Computed values

PtRh2Ga [Cmmm] by DFT-r2SCAN -> average DOS within approximately ±0.2 eV of the Fermi level 0.736 states/eV per atom, average electron speed at the Fermi level 4.952 10⁵ m/s
B1 Te1 Ti2 [No. 166], on the lattice of Hf2BTe by SOGGA -> average DOS within approximately ±0.2 eV of the Fermi level 0.761 states/eV per atom, average electron speed at the Fermi level 2.911 10⁵ m/s
Al1 Mg1 Pd2 [No. 225] by DFT-PBEsol -> average DOS within approximately ±0.2 eV of the Fermi level 0.377 states/eV per atom, Hill shear modulus 42.81 GPa, modulus of elasticity (Hill average) 116.5 GPa, C11 162.3 GPa, C12 127.0 GPa, C44 76.34 GPa
Al1 P1 Pb1 [No. 160] by SCAN+rVV10 -> average DOS within approximately ±0.2 eV of the Fermi level 0.391 states/eV per atom
Ga2 Mg1 Sr1 Zn1 [No. 119], +0.75% biaxial strain in the (110) plane by DFT-HSE06 -> average DOS within approximately ±0.2 eV of the Fermi level 0.397 states/eV per atom, E_strained − E_unstrained 0.851 meV/atom, average in-plane normal stress (+ tensile, − compressive) 0.695 GPa
In1 Se2 V1 [No. 187], +0.75% shear strain between [0001] and [1-100] by DFT (LDA) -> average DOS within approximately ±0.2 eV of the Fermi level 0.559 states/eV per atom, average electron speed at the Fermi level 3.501 10⁵ m/s
In5N4P [R3m], at 5 GPa by WC -> average DOS within approximately ±0.2 eV of the Fermi level 0.062 states/eV per atom
N1 Sr3 Zn1 [No. 221] by PBEsol+D3(BJ) -> average DOS within approximately ±0.2 eV of the Fermi level 0.715 states/eV per atom
beta-diplatinum silicide by r²SCAN+SOC -> average DOS within approximately ±0.2 eV of the Fermi level 0.202 states/eV per atom
Al1 Hf3 N2 [No. 71] by DFT-PBEsol -> average DOS within approximately ±0.2 eV of the Fermi level 0.297 states/eV per atom
Ag1 Ga1 Sr1 Zn2 [No. 107] by rev-vdW-DF2 -> average DOS within approximately ±0.2 eV of the Fermi level 0.487 states/eV per atom
Ta4C2PS [P-6m2], on the lattice of V4C2PS by HSEsol -> average DOS within approximately ±0.2 eV of the Fermi level 0.283 states/eV per atom
Ag1 Au6 [No. 123] by LDA (VWN) -> average DOS within approximately ±0.2 eV of the Fermi level 0.247 states/eV per atom
As1 Mo1 P1 [No. 36], -0.75% biaxial strain in the (001) plane by BEEF-vdW -> average DOS within approximately ±0.2 eV of the Fermi level 0.175 states/eV per atom, E_strained − E_unstrained 1.861 meV/atom, average in-plane normal stress (+ tensile, − compressive) -2.345 GPa
B1 Ir6 Y2 [No. 225] by optB86b-vdW -> average DOS within approximately ±0.2 eV of the Fermi level 0.461 states/eV per atom
L12 VPt3, +3% uniaxial strain along [001] by DFT-PBEsol -> average DOS within approximately ±0.2 eV of the Fermi level 1.093 states/eV per atom, average electron speed at the Fermi level 2.451 10⁵ m/s, DOS spin polarization near E_F 74.23 %, maximum atom-resolved spin moment 1.431 μ_B, E_strained − E_unstrained 10.19 meV/atom, stress along the uniaxial loading direction (positive for tension) 7.596 GPa [experimental value: unstrained VPt3 (phase not stated): ordered moment = 1 μB (for V, 1.7 K, atomically ordered)]
Al4 Cu1 Ga2 La1 [No. 123], on the lattice of LaAuGa2Al4 by DFT-HSE06 -> average DOS within approximately ±0.2 eV of the Fermi level 0.210 states/eV per atom
Ge1 Pd2 [No. 139] by vdW-DF-cx -> average DOS within approximately ±0.2 eV of the Fermi level 0.292 states/eV per atom, average electron speed at the Fermi level 9.348 10⁵ m/s, direction-averaged Drude plasma frequency 6.608 eV, Drude ħω_p (ab-plane component) 5.429 eV, ω_p ∥ c 8.489 eV, product of resistivity and electron mean free path, averaged over directions 11.48 10⁻¹⁶ Ω m²
V1 W1 [No. 67], on the lattice of TaW by OFR2 -> average DOS within approximately ±0.2 eV of the Fermi level 1.107 states/eV per atom, average electron speed at the Fermi level 3.566 10⁵ m/s
Ag1 Cs3 Te1 [No. 176], -1.5% uniaxial strain along [0001], other dimensions held by r²SCAN+rVV10 (remark: doubtful) -> average DOS within approximately ±0.2 eV of the Fermi level 0.353 states/eV per atom
Ag2 Ca1 Cu4 [No. 139] by DFT-HSE06 -> average DOS within approximately ±0.2 eV of the Fermi level 0.260 states/eV per atom
Sn2S3 (tin sesquisulfide) [No. 164] by optB88-vdW -> average DOS within approximately ±0.2 eV of the Fermi level 0.417 states/eV per atom
CrB-type ZrAl [Cmcm] by DFT-PBEsol -> average DOS within approximately ±0.2 eV of the Fermi level 0.750 states/eV per atom, average electron speed at the Fermi level 3.881 10⁵ m/s, Hill shear modulus 70.16 GPa, modulus of elasticity (Hill average) 174.6 GPa, Poisson's ratio (Hill) 0.244, v_L (polycrystal) 6.373 km s⁻¹
orthorhombic palladium monosilicide by DFT-HSE06 -> average DOS within approximately ±0.2 eV of the Fermi level 0.202 states/eV per atom